Computed values

diamond cubic Si in Fd-3m, Al on Si's site next to Au on Si's site, charge +1, spin 1/2, about Cs symmetry, nucleus: Si with 4 Si at 2.35 to 2.36 Å, 3.77 Å from the atom with the most spin; PBEsol on HSE06 geometries (remark: the isotropic part lacks core polarization); A_iso(²⁹Si): -7.92 MHz; ²⁹Si anisotropic hyperfine parameter b (with A∥ = a + 2b): -2.75 MHz